Calculations on a C atom (in CH3O3Zn; bonded to 3 H and O) of the adsorbed product of the step O-ZnMe* + O3 → O-Zn(OOOMe)* (earlier: ZnMe2 binds at O-H and loses Me as CH4) on SiO₂(101) (α-cristobalite, single SiOH: 4.9 nm⁻²) (coverage 0.61 per nm²) with HSE06 ΔSCF on r2SCAN+rVV10 geometries (remark: its lab check passed, but had no case like this; the product may have lower forms) yield a C 1s core ionization energy (relative to the vacuum level of the surface with no adsorbate, calibrated using one experimental peak) of 292.55 eV.
Calculations on a C atom (bonded to 3 C and Pt) of intact adsorbed Pt(MeCp)Me3 on pristine monoclinic HfO₂(-111) (coverage 0.76 per nm²) with PBEsol ΔSCF on r2SCAN+rVV10 geometries (remark: its lab check passed, but had no case like this) yield a C 1s core ionization energy (relative to the vacuum level of the surface with no adsorbate, calibrated using one experimental peak) of 290.59 eV.